DFT results

[r²SCAN] CaRhAl (Pbcm): theoretical E_gap = 0.00 eV